| Compound | Symmetry | Theory | Reflectance at a wavelength of 450 nm [%] | Reflectance at a wavelength of 550 nm [%] | Reflectance at a wavelength of 633 nm [%] | Reflectance at a wavelength of 650 nm [%] |
|---|---|---|---|---|---|---|
| La2YS3 | #139 | r2SCAN | 19 | 40 | 69 | 72 |
| Ti4Fe3Cu | #123 | r2SCAN | 49 | 51 | 52 | 52 |
| Ni6RhIr | #187 | r2SCAN | 67 | 68 | 69 | 70 |
| Cr3Ni | #65 | r2SCAN | 55 | 54 | 56 | 57 |
| Hf5Sn2 | #63 | r2SCAN | 47 | 51 | 52 | 53 |
| TiIr4Ga3 | #51 | r2SCAN | 46 | 47 | 53 | 53 |
| La2NiGa3 | Fmmm | r2SCAN | 47 | 44 | 44 | 45 |
| FeCo4Zn2 | #65 | r2SCAN | 53 | 59 | 59 | 60 |
| Mg4CuAg3 | P4/mmm | r2SCAN | 82 | 80 | 69 | 68 |
| Ni5GaAs2 | #71 | r2SCAN | 44 | 54 | 62 | 62 |
| Y2Pd5Pt5 | #47 | r2SCAN | 58 | 62 | 65 | 66 |
| Fe7Co | Im-3m | r2SCAN | 53 | 51 | 53 | 54 |